Relaxed structures from a DFT study of a neutral Sb atom on Si's site in clean Si(001)-2×1, strained by −3.0% in its plane

They can include metastable forms and reference structures, such as a clean host or a free molecule. Learned potentials proposed many of the starting structures, and made any amorphous part.

A slab (H32SbSi223, net moment 1 μB), relaxed in r2SCAN+rVV10 with the first 64 atoms held:
256
Lattice="14.9135 0 0 0 14.9135 0 0 0 32.5" pbc="T T F"
H 1.111 1.864 6
H 2.618 1.864 6
H 4.839 1.864 6
H 6.346 1.864 6
H 8.568 1.864 6
H 10.074 1.864 6
H 12.296 1.864 6
H 13.803 1.864 6
H 1.111 5.593 6
H 2.618 5.593 6
H 4.839 5.593 6
H 6.346 5.593 6
H 8.568 5.593 6
H 10.074 5.593 6
H 12.296 5.593 6
H 13.803 5.593 6
H 1.111 9.321 6
H 2.618 9.321 6
H 4.839 9.321 6
H 6.346 9.321 6
H 8.568 9.321 6
H 10.074 9.321 6
H 12.296 9.321 6
H 13.803 9.321 6
H 1.111 13.049 6
H 2.618 13.049 6
H 4.839 13.049 6
H 6.346 13.049 6
H 8.568 13.049 6
H 10.074 13.049 6
H 12.296 13.049 6
H 13.803 13.049 6
Si 0 1.864 6.993
Si 3.728 1.864 6.993
Si 7.457 1.864 6.993
Si 11.185 1.864 6.993
Si 0 5.593 6.993
Si 3.728 5.593 6.993
Si 7.457 5.593 6.993
Si 11.185 5.593 6.993
Si 0 9.321 6.993
Si 3.728 9.321 6.993
Si 7.457 9.321 6.993
Si 11.185 9.321 6.993
Si 0 13.049 6.993
Si 3.728 13.049 6.993
Si 7.457 13.049 6.993
Si 11.185 13.049 6.993
Si 0 0 8.38
Si 3.728 0 8.38
Si 7.457 0 8.38
Si 11.185 0 8.38
Si 0 3.728 8.38
Si 3.728 3.728 8.38
Si 7.457 3.728 8.38
Si 11.185 3.728 8.38
Si 0 7.457 8.38
Si 3.728 7.457 8.38
Si 7.457 7.457 8.38
Si 11.185 7.457 8.38
Si 0 11.185 8.38
Si 3.728 11.185 8.38
Si 7.457 11.185 8.38
Si 11.185 11.185 8.38
Si 1.864 3.728 9.765
Si 5.593 3.727 9.771
Si 9.321 3.727 9.764
Si 13.05 3.728 9.772
Si 1.864 7.457 9.765
Si 5.592 7.458 9.771
Si 9.321 7.458 9.764
Si 13.05 7.457 9.772
Si 1.863 11.189 9.763
Si 5.593 11.187 9.772
Si 9.321 11.187 9.765
Si 13.051 11.188 9.77
Si 1.863 14.91 9.763
Si 5.593 14.912 9.772
Si 9.32 14.912 9.765
Si 13.05 14.91 9.77
Si 1.859 1.86 11.145
Si 9.322 1.862 11.15
Si 9.324 5.593 11.148
Si 1.859 9.325 11.145
Si 9.322 9.323 11.15
Si 5.592 1.863 11.163
Si 13.055 1.86 11.159
Si 1.862 5.593 11.15
Si 5.589 5.593 11.161
Si 13.052 5.593 11.163
Si 5.592 9.322 11.163
Si 13.055 9.325 11.159
Si 1.864 13.049 11.154
Si 5.592 13.049 11.167
Si 9.321 13.049 11.154
Si 13.05 13.049 11.167
Si 0.008 1.861 12.549
Si 3.714 1.853 12.538
Si 7.465 1.858 12.546
Si 11.184 1.853 12.537
Si 3.719 5.592 12.545
Si 7.465 5.593 12.539
Si 11.179 5.592 12.545
Si 0.008 9.323 12.549
Si 3.714 9.333 12.538
Si 7.464 9.326 12.546
Si 11.184 9.333 12.537
Si 0.008 5.593 12.55
Si 0.008 13.05 12.55
Si 3.721 13.049 12.551
Si 7.464 13.05 12.55
Si 11.177 13.049 12.551
Si 0.017 -0.001 13.942
Si 3.716 0 13.942
Si 7.473 -0.001 13.943
Si 11.177 -0.001 13.941
Si 0.011 3.726 13.937
Si 3.694 3.717 13.922
Si 7.467 3.73 13.927
Si 11.187 3.717 13.92
Si 0.017 7.459 13.939
Si 3.7 7.468 13.92
Si 7.474 7.455 13.929
Si 11.193 7.468 13.919
Si 0.011 11.186 13.94
Si 3.71 11.186 13.943
Si 7.466 11.186 13.942
Si 11.17 11.186 13.942
Si 5.576 3.691 15.273
Si 9.331 3.69 15.324
Si 13.05 3.723 15.305
Si 5.583 7.494 15.272
Si 9.34 7.494 15.325
Si 13.056 7.462 15.306
Si 5.589 11.189 15.306
Si 13.048 11.188 15.306
Si 5.595 14.911 15.307
Si 13.054 14.911 15.307
Si 1.857 3.724 15.359
Si 1.867 7.461 15.359
Si 1.858 11.188 15.36
Si 9.316 11.188 15.358
Si 1.868 14.912 15.36
Si 9.326 14.91 15.358
Si 5.433 5.593 16.575
Si 9.479 5.591 16.646
Si 5.583 1.858 16.696
Si 13.053 1.861 16.687
Si 13.068 5.592 16.68
Si 5.583 9.327 16.694
Si 13.053 9.324 16.687
Si 5.591 13.05 16.693
Si 13.05 13.049 16.69
Si 1.861 1.862 16.761
Si 9.329 1.857 16.766
Si 1.846 5.593 16.756
Si 1.861 9.324 16.761
Si 9.328 9.328 16.767
Si 1.863 13.05 16.763
Si 9.322 13.049 16.764
Si 7.42 1.82 18.11
Si 3.757 1.86 18.121
Si 11.228 1.859 18.117
Si 14.876 1.859 18.118
Si 3.725 5.59 18.132
Sb 7.42 5.593 18.127
Si 11.264 5.589 18.131
Si 14.877 5.596 18.123
Si 3.758 9.332 18.12
Si 11.229 9.333 18.116
Si 14.877 9.321 18.118
Si 7.418 9.358 18.109
Si 3.763 13.048 18.118
Si 11.223 13.046 18.116
Si 7.42 13.052 18.117
Si 14.877 13.052 18.118
Si 14.835 -0.001 19.516
Si 3.803 3.719 19.516
Si 11.268 3.717 19.514
Si 14.877 3.725 19.503
Si 3.762 7.468 19.505
Si 11.229 7.468 19.498
Si 14.837 7.461 19.515
Si 3.803 11.19 19.52
Si 7.419 11.203 19.516
Si 11.261 11.189 19.518
Si 14.876 11.186 19.504
Si 3.762 14.91 19.509
Si 7.379 14.894 19.53
Si 11.221 14.91 19.505
Si 7.427 3.562 19.636
Si 7.382 7.62 19.645
Si 1.843 0.001 20.794
Si 1.879 3.728 20.794
Si 9.379 3.71 20.841
Si 1.845 7.46 20.796
Si 9.344 7.468 20.832
Si 1.879 11.187 20.793
Si 9.34 11.183 20.798
Si 9.308 14.91 20.798
Si 13.017 0 21.006
Si 13.084 3.728 21.009
Si 13.02 7.46 21.008
Si 5.618 11.189 21.015
Si 13.08 11.186 21.006
Si 5.554 14.911 21.016
Si 5.586 3.713 21.054
Si 5.521 7.474 21.054
Si 9.333 1.839 22.198
Si 1.865 1.864 22.164
Si 1.865 5.593 22.158
Si 9.315 5.592 22.179
Si 1.867 9.325 22.165
Si 9.336 9.336 22.191
Si 1.859 13.05 22.161
Si 9.318 13.046 22.164
Si 13.047 1.862 22.434
Si 13.046 5.595 22.43
Si 13.047 9.325 22.435
Si 5.587 13.049 22.444
Si 13.043 13.05 22.429
Si 5.579 1.844 22.467
Si 5.594 5.594 22.457
Si 5.582 9.343 22.466
Si 0.092 1.744 23.715
Si 7.55 1.74 23.734
Si 3.618 1.979 23.738
Si 11.106 1.979 23.745
Si 3.624 5.476 23.723
Si 11.092 5.485 23.721
Si 0.093 5.71 23.71
Si 7.554 5.712 23.734
Si 0.093 9.201 23.714
Si 7.555 9.206 23.729
Si 3.62 9.454 23.74
Si 11.103 9.452 23.742
Si 3.623 12.933 23.723
Si 11.087 12.936 23.713
Si 0.086 13.166 23.712
Si 7.551 13.167 23.72
Si 10.205 0.002 24.483
Si 0.978 3.727 24.471
Si 8.436 3.724 24.485
Si 2.738 7.462 24.478
Si 10.209 7.468 24.483
Si 0.974 11.186 24.472
Si 8.442 11.189 24.483
Si 2.723 14.91 24.481
Si 0.533 7.454 25.246
Si 0.52 14.909 25.25
Si 3.177 3.734 25.262
Si 10.641 3.74 25.253
Si 8.006 7.46 25.262
Si 3.17 11.198 25.268
Si 10.645 11.204 25.263
Si 8.001 14.905 25.262

A slab (H32SbSi223, net moment 1 μB), relaxed in r2SCAN+rVV10 with the first 64 atoms held:
256
Lattice="14.9135 0 0 0 14.9135 0 0 0 32.5" pbc="T T F"
H 1.111 1.864 6
H 2.618 1.864 6
H 4.839 1.864 6
H 6.346 1.864 6
H 8.568 1.864 6
H 10.074 1.864 6
H 12.296 1.864 6
H 13.803 1.864 6
H 1.111 5.593 6
H 2.618 5.593 6
H 4.839 5.593 6
H 6.346 5.593 6
H 8.568 5.593 6
H 10.074 5.593 6
H 12.296 5.593 6
H 13.803 5.593 6
H 1.111 9.321 6
H 2.618 9.321 6
H 4.839 9.321 6
H 6.346 9.321 6
H 8.568 9.321 6
H 10.074 9.321 6
H 12.296 9.321 6
H 13.803 9.321 6
H 1.111 13.049 6
H 2.618 13.049 6
H 4.839 13.049 6
H 6.346 13.049 6
H 8.568 13.049 6
H 10.074 13.049 6
H 12.296 13.049 6
H 13.803 13.049 6
Si 0 1.864 6.993
Si 3.728 1.864 6.993
Si 7.457 1.864 6.993
Si 11.185 1.864 6.993
Si 0 5.593 6.993
Si 3.728 5.593 6.993
Si 7.457 5.593 6.993
Si 11.185 5.593 6.993
Si 0 9.321 6.993
Si 3.728 9.321 6.993
Si 7.457 9.321 6.993
Si 11.185 9.321 6.993
Si 0 13.049 6.993
Si 3.728 13.049 6.993
Si 7.457 13.049 6.993
Si 11.185 13.049 6.993
Si 0 0 8.38
Si 3.728 0 8.38
Si 7.457 0 8.38
Si 11.185 0 8.38
Si 0 3.728 8.38
Si 3.728 3.728 8.38
Si 7.457 3.728 8.38
Si 11.185 3.728 8.38
Si 0 7.457 8.38
Si 3.728 7.457 8.38
Si 7.457 7.457 8.38
Si 11.185 7.457 8.38
Si 0 11.185 8.38
Si 3.728 11.185 8.38
Si 7.457 11.185 8.38
Si 11.185 11.185 8.38
Si 1.864 0 9.766
Si 5.592 0 9.773
Si 9.321 0 9.766
Si 13.049 0 9.773
Si 1.864 3.727 9.768
Si 5.588 3.711 9.764
Si 9.326 3.711 9.757
Si 13.049 3.727 9.775
Si 1.864 7.457 9.768
Si 5.594 7.457 9.769
Si 9.319 7.457 9.762
Si 13.049 7.457 9.776
Si 1.864 11.187 9.768
Si 5.588 11.203 9.764
Si 9.326 11.202 9.757
Si 13.049 11.187 9.775
Si 5.556 5.58 11.143
Si 9.357 5.58 11.13
Si 5.556 9.334 11.142
Si 9.357 9.334 11.13
Si 1.862 1.863 11.155
Si 5.589 1.859 11.173
Si 9.325 1.859 11.16
Si 13.052 1.863 11.169
Si 1.86 5.592 11.155
Si 13.053 5.592 11.169
Si 1.86 9.322 11.155
Si 13.053 9.321 11.169
Si 1.862 13.051 11.156
Si 5.589 13.055 11.173
Si 9.324 13.055 11.16
Si 13.052 13.051 11.169
Si 7.464 5.435 12.448
Si 7.463 9.478 12.447
Si 7.465 1.844 12.552
Si 0.008 1.862 12.555
Si 3.717 1.86 12.555
Si 11.182 1.86 12.555
Si 0.008 5.591 12.559
Si 3.711 5.582 12.562
Si 11.186 5.583 12.563
Si 0.008 9.323 12.558
Si 3.711 9.331 12.562
Si 11.186 9.33 12.563
Si 0.008 13.051 12.556
Si 3.716 13.054 12.555
Si 7.465 13.07 12.553
Si 11.182 13.053 12.555
Si 0.017 0 13.949
Si 0.011 3.725 13.947
Si 0.018 7.457 13.946
Si 3.676 7.457 13.937
Si 11.218 7.457 13.94
Si 0.011 11.188 13.947
Si 3.715 0 13.95
Si 7.474 0 13.96
Si 11.178 0 13.95
Si 3.703 3.72 13.951
Si 7.467 3.686 13.965
Si 11.177 3.719 13.951
Sb 7.476 7.457 13.963
Si 3.703 11.194 13.951
Si 7.467 11.227 13.965
Si 11.177 11.193 13.951
Si 5.592 0 15.317
Si 13.055 0 15.316
Si 5.579 3.721 15.315
Si 13.052 3.725 15.319
Si 13.074 7.457 15.327
Si 5.579 11.192 15.315
Si 13.051 11.188 15.319
Si 1.867 0 15.369
Si 9.331 0 15.37
Si 1.855 3.725 15.372
Si 9.328 3.721 15.368
Si 1.85 7.457 15.38
Si 5.431 7.457 15.442
Si 1.855 11.188 15.371
Si 9.328 11.192 15.368
Si 9.494 7.456 15.497
Si 5.591 1.861 16.704
Si 13.052 1.862 16.7
Si 5.578 5.553 16.738
Si 13.054 5.587 16.702
Si 13.054 9.326 16.702
Si 5.578 9.361 16.739
Si 5.591 13.053 16.703
Si 13.051 13.052 16.7
Si 1.863 1.862 16.774
Si 9.323 1.86 16.777
Si 1.862 5.587 16.774
Si 9.338 5.553 16.813
Si 1.862 9.326 16.775
Si 9.338 9.36 16.814
Si 1.863 13.052 16.772
Si 9.323 13.053 16.776
Si 3.762 1.867 18.129
Si 7.42 1.861 18.127
Si 11.226 1.866 18.129
Si 14.877 1.86 18.129
Si 7.421 5.596 18.142
Si 14.878 5.593 18.132
Si 7.421 9.316 18.143
Si 14.877 9.32 18.133
Si 3.761 13.048 18.128
Si 11.226 13.048 18.128
Si 7.421 13.052 18.126
Si 14.877 13.053 18.128
Si 3.746 5.578 18.152
Si 11.244 5.577 18.152
Si 3.746 9.337 18.153
Si 11.244 9.337 18.153
Si 3.764 0.001 19.514
Si 7.38 -0.001 19.525
Si 11.223 0 19.514
Si 14.836 -0.001 19.526
Si 3.799 3.717 19.541
Si 7.422 3.722 19.519
Si 11.272 3.716 19.541
Si 14.878 3.725 19.516
Si 3.764 7.457 19.52
Si 7.38 7.456 19.538
Si 11.225 7.457 19.52
Si 14.837 7.456 19.525
Si 3.798 11.199 19.541
Si 7.421 11.191 19.519
Si 11.272 11.199 19.541
Si 14.878 11.189 19.516
Si 1.846 0.001 20.802
Si 9.304 -0.001 20.799
Si 1.875 3.724 20.811
Si 9.341 3.726 20.804
Si 1.845 7.458 20.805
Si 9.308 7.456 20.806
Si 1.875 11.191 20.811
Si 9.34 11.186 20.804
Si 5.561 0 21.015
Si 13.019 0 21.018
Si 5.625 3.727 21.021
Si 13.09 3.723 21.027
Si 5.558 7.457 21.023
Si 13.022 7.457 21.021
Si 5.625 11.188 21.02
Si 13.089 11.19 21.028
Si 1.86 1.86 22.177
Si 9.321 1.861 22.171
Si 1.863 5.593 22.171
Si 9.322 5.591 22.17
Si 1.863 9.322 22.173
Si 9.323 9.321 22.172
Si 1.861 13.055 22.175
Si 9.32 13.051 22.169
Si 5.593 1.862 22.443
Si 13.053 1.859 22.449
Si 5.593 5.591 22.444
Si 13.052 5.592 22.445
Si 5.593 9.323 22.444
Si 13.052 9.321 22.445
Si 5.593 13.052 22.443
Si 13.054 13.054 22.449
Si 0.096 1.739 23.737
Si 7.552 1.744 23.725
Si 3.634 1.983 23.726
Si 11.09 1.983 23.725
Si 3.633 5.474 23.724
Si 11.091 5.475 23.724
Si 0.097 5.71 23.728
Si 7.553 5.712 23.724
Si 0.096 9.201 23.73
Si 7.553 9.203 23.725
Si 3.633 9.441 23.726
Si 11.092 9.441 23.726
Si 3.634 12.932 23.725
Si 11.09 12.933 23.723
Si 0.097 13.172 23.734
Si 7.552 13.17 23.725
Si 2.746 0.001 24.482
Si 10.198 0.001 24.478
Si 0.986 3.726 24.48
Si 8.442 3.728 24.477
Si 2.745 7.458 24.478
Si 10.201 7.458 24.477
Si 0.986 11.185 24.48
Si 8.442 11.186 24.477
Si 7.997 0 25.261
Si 3.188 3.729 25.258
Si 10.643 3.729 25.257
Si 0.545 7.455 25.262
Si 7.999 7.456 25.259
Si 3.188 11.187 25.258
Si 10.644 11.188 25.257
Si 0.547 14.911 25.273

A slab (H32SbSi223, net moment 1 μB), relaxed in r2SCAN+rVV10 with the first 64 atoms held:
256
Lattice="14.9135 0 0 0 14.9135 0 0 0 32.5" pbc="T T F"
H 1.111 1.864 6
H 2.618 1.864 6
H 4.839 1.864 6
H 6.346 1.864 6
H 8.568 1.864 6
H 10.074 1.864 6
H 12.296 1.864 6
H 13.803 1.864 6
H 1.111 5.593 6
H 2.618 5.593 6
H 4.839 5.593 6
H 6.346 5.593 6
H 8.568 5.593 6
H 10.074 5.593 6
H 12.296 5.593 6
H 13.803 5.593 6
H 1.111 9.321 6
H 2.618 9.321 6
H 4.839 9.321 6
H 6.346 9.321 6
H 8.568 9.321 6
H 10.074 9.321 6
H 12.296 9.321 6
H 13.803 9.321 6
H 1.111 13.049 6
H 2.618 13.049 6
H 4.839 13.049 6
H 6.346 13.049 6
H 8.568 13.049 6
H 10.074 13.049 6
H 12.296 13.049 6
H 13.803 13.049 6
Si 0 1.864 6.993
Si 3.728 1.864 6.993
Si 7.457 1.864 6.993
Si 11.185 1.864 6.993
Si 0 5.593 6.993
Si 3.728 5.593 6.993
Si 7.457 5.593 6.993
Si 11.185 5.593 6.993
Si 0 9.321 6.993
Si 3.728 9.321 6.993
Si 7.457 9.321 6.993
Si 11.185 9.321 6.993
Si 0 13.049 6.993
Si 3.728 13.049 6.993
Si 7.457 13.049 6.993
Si 11.185 13.049 6.993
Si 0 0 8.38
Si 3.728 0 8.38
Si 7.457 0 8.38
Si 11.185 0 8.38
Si 0 3.728 8.38
Si 3.728 3.728 8.38
Si 7.457 3.728 8.38
Si 11.185 3.728 8.38
Si 0 7.457 8.38
Si 3.728 7.457 8.38
Si 7.457 7.457 8.38
Si 11.185 7.457 8.38
Si 0 11.185 8.38
Si 3.728 11.185 8.38
Si 7.457 11.185 8.38
Si 11.185 11.185 8.38
Si 1.865 0 9.764
Si 5.593 0 9.772
Si 9.321 0 9.764
Si 13.049 0 9.771
Si 1.864 3.728 9.764
Si 5.592 3.728 9.772
Si 9.321 3.728 9.764
Si 13.049 3.728 9.772
Si 1.865 7.457 9.764
Si 5.593 7.457 9.772
Si 9.321 7.457 9.764
Si 13.049 7.457 9.772
Si 1.864 11.185 9.764
Si 5.592 11.185 9.771
Si 9.321 11.185 9.764
Si 13.049 11.185 9.771
Si 1.865 1.864 11.15
Si 9.321 1.864 11.15
Si 1.865 5.593 11.149
Si 9.32 5.593 11.149
Si 1.865 9.321 11.15
Si 9.321 9.321 11.15
Si 1.865 13.049 11.149
Si 9.32 13.049 11.149
Si 5.593 1.864 11.163
Si 13.049 1.864 11.164
Si 5.592 5.593 11.163
Si 13.049 5.593 11.163
Si 5.593 9.321 11.163
Si 13.049 9.321 11.163
Si 5.593 13.049 11.163
Si 13.048 13.049 11.162
Si 0.009 1.863 12.545
Si 3.722 1.864 12.546
Si 7.465 1.864 12.546
Si 11.177 1.864 12.546
Si 0.008 5.592 12.544
Si 3.72 5.593 12.546
Si 7.465 5.592 12.546
Si 11.176 5.593 12.545
Si 0.009 9.322 12.544
Si 3.721 9.321 12.546
Si 7.465 9.321 12.546
Si 11.177 9.322 12.546
Si 0.007 13.049 12.542
Si 3.721 13.049 12.546
Si 7.464 13.049 12.545
Si 11.175 13.05 12.545
Si 3.714 0 13.935
Si 7.467 -0.001 13.935
Si 11.166 0 13.935
Si 0.018 3.728 13.933
Si 3.719 3.729 13.934
Si 7.474 3.728 13.935
Si 11.175 3.729 13.934
Si 0.01 7.457 13.932
Si 3.711 7.457 13.936
Si 7.465 7.457 13.935
Si 11.166 7.457 13.935
Si 0.017 11.187 13.933
Si 3.721 11.185 13.936
Si 7.474 11.185 13.936
Si 11.173 11.186 13.935
Si 0.01 14.911 13.933
Si 1.869 3.728 15.35
Si 5.597 3.729 15.298
Si 13.054 3.729 15.295
Si 5.589 7.458 15.3
Si 13.045 7.458 15.294
Si 1.868 11.187 15.348
Si 5.599 11.185 15.302
Si 13.053 11.188 15.295
Si 1.861 14.909 15.347
Si 5.591 14.911 15.3
Si 13.046 14.911 15.295
Si 9.315 -0.001 15.352
Si 9.325 3.729 15.351
Si 1.859 7.457 15.35
Si 9.314 7.458 15.352
Si 9.324 11.186 15.353
Si 1.86 1.86 16.744
Si 5.594 1.864 16.677
Si 13.049 1.863 16.672
Si 5.593 5.593 16.678
Si 13.05 5.594 16.673
Si 1.859 9.324 16.746
Si 5.593 9.321 16.683
Si 13.045 9.323 16.672
Si 5.598 13.048 16.684
Si 13.051 13.05 16.678
Si 9.32 1.864 16.75
Si 1.864 5.593 16.75
Si 9.319 5.593 16.751
Si 9.315 9.321 16.753
Si 1.873 13.048 16.752
Si 9.321 13.049 16.754
Si 3.761 1.853 18.094
Si 7.42 1.867 18.106
Si 11.224 1.859 18.099
Si 14.874 1.862 18.099
Si 3.766 5.596 18.104
Si 7.419 5.594 18.107
Si 11.223 5.597 18.098
Si 14.875 5.591 18.101
Si 3.758 9.327 18.098
Si 7.418 9.323 18.114
Si 11.22 9.325 18.099
Si 14.871 9.326 18.099
Si 3.772 13.045 18.112
Si 7.424 13.044 18.114
Si 14.883 13.049 18.099
Si 11.224 13.05 18.104
Si 3.814 -0.001 19.499
Si 7.426 0.004 19.494
Si 11.268 0 19.496
Si 3.755 3.718 19.475
Si 7.381 3.731 19.5
Si 11.222 3.728 19.479
Si 14.83 3.725 19.489
Si 3.796 7.466 19.488
Si 7.418 7.454 19.501
Si 11.259 7.461 19.487
Si 14.869 7.46 19.484
Si 3.776 11.18 19.503
Si 7.383 11.183 19.512
Si 11.215 11.187 19.492
Si 14.84 11.188 19.492
Si 14.883 14.912 19.488
Si 9.348 0.005 20.774
Si 1.838 3.721 20.762
Si 9.308 3.727 20.772
Si 1.875 7.464 20.765
Si 9.348 7.482 20.776
Si 1.846 11.183 20.771
Si 9.304 11.175 20.792
Si 1.891 14.912 20.771
Si 5.629 0 20.994
Si 5.552 3.699 20.974
Si 13.015 3.726 20.982
Si 5.604 7.494 20.984
Si 13.069 7.46 20.983
Si 5.572 11.167 21.012
Si 13.022 11.193 20.976
Si 13.085 14.906 20.985
Si 1.871 1.863 22.14
Si 9.341 1.871 22.146
Si 1.819 5.592 22.118
Si 9.357 5.601 22.11
Si 1.871 9.321 22.144
Si 1.867 13.048 22.14
Si 9.323 13.055 22.143
Si 9.286 9.321 22.172
Si 5.446 5.592 22.337
Si 5.6 1.859 22.431
Si 13.058 1.859 22.404
Si 13.04 5.593 22.404
Si 13.063 9.33 22.396
Si 5.597 13.048 22.416
Si 13.047 13.045 22.417
Si 5.635 9.319 22.471
Si 3.637 1.74 23.713
Si 11.118 1.716 23.709
Si 0.096 1.977 23.696
Si 7.574 1.956 23.702
Si 0.071 5.471 23.698
Si 11.087 5.639 23.701
Si 3.561 5.713 23.695
Si 3.643 9.194 23.706
Si 11.111 9.281 23.678
Si 0.094 9.444 23.699
Si 0.094 12.926 23.699
Si 7.55 12.921 23.708
Si 3.638 13.159 23.702
Si 11.089 13.159 23.706
Si 7.599 9.31 23.769
Sb 7.502 5.638 23.861
Si 2.706 3.713 24.447
Si 0.978 7.456 24.444
Si 0.996 14.908 24.445
Si 8.477 14.887 24.436
Si 10.189 3.663 24.477
Si 2.737 11.176 24.45
Si 10.14 11.208 24.468
Si 10.298 7.483 24.888
Si 0.508 3.724 25.237
Si 3.173 7.455 25.245
Si 0.536 11.185 25.239
Si 7.947 11.16 25.215
Si 3.193 14.903 25.24
Si 10.669 14.897 25.248
Si 8.023 3.577 25.377
Si 7.957 7.651 25.435
